compound & functional & remark & result \\
\hline
gas-phase reaction Sb(iBu)3 → Sb(iBu)2 + iBu & a collision-limit estimate on ωB97M(2)//PBE0-D3(BJ) & not checked against measurements & upper bound on log10(k∞/s⁻¹) at 200 °C -6.4; upper bound on log10(k∞/s⁻¹) at 300 °C -1.6; upper bound on log10(k∞/s⁻¹) at 400 °C 1.8 \\
gas-phase reaction Co2(CO)8 → 2 Co(CO)4 & a collision-limit estimate on ωB97M(2)//PBE0-D3(BJ) & not checked against measurements; far from the other functionals; the dimer is a loose pair & upper bound on log10(k∞/s⁻¹) at 200 °C -5.8; upper bound on log10(k∞/s⁻¹) at 300 °C -1.1; upper bound on log10(k∞/s⁻¹) at 400 °C 2.2 \\
gas-phase reaction AlH2(NCO) → AlH2 + NCO & a collision-limit estimate on CCSD(T)//PBE0-D3(BJ) & not checked against measurements & upper bound on log10(k∞/s⁻¹) at 200 °C -39.2; upper bound on log10(k∞/s⁻¹) at 300 °C -29.2; upper bound on log10(k∞/s⁻¹) at 400 °C -22.1 \\
gas-phase reaction S(OtBu)2 → S(OtBu) + OtBu & a collision-limit estimate on ωB97M(2)//PBE0-D3(BJ) & not checked against measurements & upper bound on log10(k∞/s⁻¹) at 200 °C -9.9; upper bound on log10(k∞/s⁻¹) at 300 °C -4.5; upper bound on log10(k∞/s⁻¹) at 400 °C -0.8 \\
gas-phase reaction Te(nPr)Cl → TeCl + nPr & a collision-limit estimate on ωB97M-V//PBE0-D3(BJ) & not checked against measurements; spin-orbit coupling is treated only roughly & upper bound on log10(k∞/s⁻¹) at 200 °C -4.9; upper bound on log10(k∞/s⁻¹) at 300 °C -0.8; upper bound on log10(k∞/s⁻¹) at 400 °C 2.1 \\
gas-phase reaction Ge(NMe2)4 → Ge(NMe2)3 + NMe2 & a collision-limit estimate on ωB97M-V//PBE0-D3(BJ) & not checked against measurements & upper bound on log10(k∞/s⁻¹) at 200 °C -12.7; upper bound on log10(k∞/s⁻¹) at 300 °C -6.8; upper bound on log10(k∞/s⁻¹) at 400 °C -2.7 \\
gas-phase reaction MgI2 → MgI + I & a collision-limit estimate on CCSD(T)//PBE0-D3(BJ) & not checked against measurements & upper bound on log10(k∞/s⁻¹) at 200 °C -19.3; upper bound on log10(k∞/s⁻¹) at 300 °C -13.1; upper bound on log10(k∞/s⁻¹) at 400 °C -8.7 \\
gas-phase reaction SnMe3 → SnMe2 + Me & a collision-limit estimate on r2SCAN-D4//PBE0-D3(BJ) & not checked against measurements & upper bound on log10(k∞/s⁻¹) at 200 °C -0.1; upper bound on log10(k∞/s⁻¹) at 300 °C 3.0; upper bound on log10(k∞/s⁻¹) at 400 °C 5.2 \\
the gas-phase reaction Al(allyl)3 → Al(allyl)2 + allyl & a collision-limit estimate on PBE0-D3(BJ) & not checked against measurements & upper bound on log10(k∞/s⁻¹) at 200 °C -8.0; upper bound on log10(k∞/s⁻¹) at 300 °C -3.2; upper bound on log10(k∞/s⁻¹) at 400 °C 0.1 \\
gas-phase reaction Mo(CF3)F5 → MoF5 + CF3 & a collision-limit estimate on PBE0-D3(BJ) & not checked against measurements & upper bound on log10(k∞/s⁻¹) at 200 °C 11.5; upper bound on log10(k∞/s⁻¹) at 300 °C 13.0 \\
gas-phase reaction TaF4I → TaF3I + F & a collision-limit estimate on CCSD(T)//PBE0-D3(BJ) & not checked against measurements & upper bound on log10(k∞/s⁻¹) at 200 °C -45.1; upper bound on log10(k∞/s⁻¹) at 300 °C -34.1; upper bound on log10(k∞/s⁻¹) at 400 °C -26.4 \\
gas-phase reaction IrCp(CO)(PEt3) → IrCp(CO) + PEt3 & a collision-limit estimate on ωB97M-V//PBE0-D3(BJ) & not checked against measurements; a ground state's spin is unsure & upper bound on log10(k∞/s⁻¹) at 200 °C -13.5; upper bound on log10(k∞/s⁻¹) at 300 °C -7.5; upper bound on log10(k∞/s⁻¹) at 400 °C -3.3 \\
gas-phase reaction SnCl3 → SnCl2 + Cl & a collision-limit estimate on PBE0-D3(BJ) & not checked against measurements & upper bound on log10(k∞/s⁻¹) at 200 °C -4.6; upper bound on log10(k∞/s⁻¹) at 300 °C -0.9; upper bound on log10(k∞/s⁻¹) at 400 °C 1.6 \\
gas-phase reaction ZrEtCl3 → ZrCl3 + Et & a collision-limit estimate on PBE0-D3(BJ) & not checked against measurements & upper bound on log10(k∞/s⁻¹) at 200 °C -10.6; upper bound on log10(k∞/s⁻¹) at 300 °C -5.5; upper bound on log10(k∞/s⁻¹) at 400 °C -1.9 \\
the gas-phase reaction GeMe3(OSiMe3) → GeMe3 + OSiMe3 & a collision-limit estimate on ωB97M(2)//PBE0-D3(BJ) & not checked against measurements & upper bound on log10(k∞/s⁻¹) at 200 °C -32.7; upper bound on log10(k∞/s⁻¹) at 300 °C -23.6; upper bound on log10(k∞/s⁻¹) at 400 °C -17.2 \\
gas-phase reaction MnCp(CO)2(PF3) → MnCp(CO)2 + PF3 & a collision-limit estimate on r2SCAN-D4//PBE0-D3(BJ) & not checked against measurements; a ground state's spin is unsure & upper bound on log10(k∞/s⁻¹) at 200 °C -3.8; upper bound on log10(k∞/s⁻¹) at 300 °C 0.5; upper bound on log10(k∞/s⁻¹) at 400 °C 3.4 \\